Computed values

formula, case, theory, remark, nuclear quadrupole coupling constant C_Q of ⁷³Ge [MHz], asymmetry parameter η, spin density integrated over the atom's Voronoi cell [electrons], net s-electron spin within the atom's projector augmented-wave sphere [electrons], N_p↑ − N_p↓ in the atom's PAW sphere [electrons], atomic d spin population ρ_d (PAW sphere) [electrons]
alpha-quartz GeO2, "Mg at the Ge position, charge +2, spin 2, about C1 symmetry, nucleus: Ge with 4 O at 1.74 to 1.80 Å, 1.8 Å from the atom with the most spin", HSE, "a lower, rearranged state exists; the ground state is unsure", -15.3, 0.76, -0.007, -0.007, -0.013, 0.008